| crystal | symmetry | functional | total magnetic moment per atom [μB per atom] |
|---|---|---|---|
| rhodium silicide Rh₃Si | Pnma, no. 62 | DFT (r2SCAN) | 0.00 |
| CaZr2N2 | R-3m | DFT (r2SCAN) | 0.17 |
| Ge1 Si1 V1 | P3₂12, no. 153 | DFT (r2SCAN) | 0.10 |
| Cs2 O2 S1 Ti1 | Cmcm, no. 63 | r2SCANh | 0.00 |